Q: What does r2SCAN+rVV10 on r2SCAN geometries give for amorphous Hf₂Si₂O₅N₂ with one added Ni atom (charge: +1, configurational average over supercells) (remark: not checked against measurements; a learned potential made the glass)?
A: The migration barrier over 10 Å from the lowest-energy site is 1.94 eV.

Q: What does DD-PBE0 on r2SCAN geometries give for amorphous La₂Hf₂O₇ with one added Ni atom (charge: 0, configurational average over supercells) (remark: not checked against measurements; a learned potential made the glass; an electronic state is unsure)?
A: The migration barrier over 10 Å from the lowest-energy site is 1.61 eV.

Task: estimate the r2SCAN+rVV10 on r2SCAN geometries result for an interstitial Cr solute atom in hydrogenated amorphous silicon carbonitride SiCN:H (39% H) (charge: 0, configurational average over supercells) (remark: not checked against measurements; the glass is a bond-switching model; a lower path may be missing; a saddle is unconfirmed).
Answer: migration barrier over 10 Å from the lowest-energy site 2.56 eV

Q: What does PBEsol on r2SCAN geometries give for interstitial Ti in Si-rich a-SiN:H (13 at.% H) (charge: +1, configurational average over supercells) (remark: not checked against measurements; the glass is a bond-switching model)?
A: The migration barrier over 10 Å from the lowest-energy site is 2.91 eV.

Q: What does PBEsol on r2SCAN geometries give for amorphous GeSe with one added Ni atom (charge: +1, configurational average over supercells) (remark: not checked against measurements; a learned potential made the glass; charge or spin leaves the guest in some cells)?
A: The migration barrier over 10 Å from the lowest-energy site is 1.45 eV.

Task: estimate the PBEsol on r2SCAN geometries result for amorphous ZrO₂ with one added La atom (charge: +3, configurational average over supercells) (remark: not checked against measurements; a learned potential made the glass; a lower path may be missing).
Answer: migration barrier over 10 Å from the lowest-energy site 5.59 eV

Q: What does r2SCAN+rVV10 on r2SCAN geometries give for amorphous LaAlO₃ with one added Ir atom (charge: 0, configurational average over supercells) (remark: not checked against measurements; a learned potential made the glass)?
A: The migration barrier over 10 Å from the lowest-energy site is 1.90 eV.

Q: What does r2SCAN+rVV10 on r2SCAN geometries give for amorphous Nb₂O₅ with one added Mg atom (charge: +2, configurational average over supercells) (remark: not checked against measurements; a learned potential made the glass)?
A: The migration barrier over 10 Å from the lowest-energy site is 1.64 eV.

Q: What does DD-PBE0 on r2SCAN geometries give for an extra Ca atom in amorphous SiOCN with 11% H (charge 0, mean over cells) (remark: not checked against measurements; the glass is a bond-switching model)?
A: The migration barrier over 10 Å from the lowest-energy site is 2.16 eV.

Task: estimate the r2SCAN+rVV10 on r2SCAN geometries result for amorphous Al₃O₃N with one added Ag atom (charge: +1, configurational average over supercells) (remark: not checked against measurements; a learned potential made the glass; a lower path may be missing).
Answer: migration barrier over 10 Å from the lowest-energy site 2.51 eV

Q: What does r2SCAN+rVV10 on r2SCAN geometries give for interstitial Ge in a-Si:H with 10 at.% H (charge: 0, configurational average over supercells) (remark: not checked against measurements; a learned potential made the glass; a saddle is unconfirmed; an electronic state is unsure; may be too low, as a lower state was found)?
A: The migration barrier over 10 Å from the lowest-energy site is 2.46 eV.

Q: What does PBEsol on r2SCAN geometries give for amorphous MgAl₂O₄ with one added Co atom (charge: +1, configurational average over supercells) (remark: not checked against measurements; a learned potential made the glass)?
A: The migration barrier over 10 Å from the lowest-energy site is 1.65 eV.

Q: What does DD-PBE0 on r2SCAN geometries give for amorphous La₂Si₂O₇ with one added Ca atom (charge: +2, configurational average over supercells) (remark: not checked against measurements; a learned potential made the glass)?
A: The migration barrier over 10 Å from the lowest-energy site is 2.19 eV.

Q: What does r²SCAN give for amorphous Al₃O₃N with one added Rh atom (charge: +1, configurational average over supercells) (remark: not checked against measurements; a learned potential made the glass)?
A: The migration barrier over 10 Å from the lowest-energy site is 2.70 eV.

Q: What does r²SCAN give for amorphous Sc₂O₃ with one added Na atom (charge: +1, configurational average over supercells) (remark: not checked against measurements; a learned potential made the glass; a lower path may be missing)?
A: The migration barrier over 10 Å from the lowest-energy site is 1.95 eV.

Q: What does DD-PBE0 on r2SCAN geometries give for amorphous MgSiO₃ with one added Co atom (charge: 0, configurational average over supercells) (remark: not checked against measurements; a learned potential made the glass; an electronic state is unsure)?
A: The migration barrier over 10 Å from the lowest-energy site is 1.78 eV.